Computed values

Within r2SCAN, Hf3N8Ta5 (space group Amm2, orthorhombic) is found to have a density of electronic states g(E) within roughly 0.4 eV on either side of the Fermi level of 0.320 states/eV per atom, a modulus of rigidity (Hill average) of 195.7 GPa, a Hill Young's modulus EH of 488.6 GPa, an isotropic Poisson ratio (VRH) of 0.248, an isotropic aggregate VP of 6.298 km s⁻¹ and a polycrystalline transverse sound velocity of 3.644 km s⁻¹.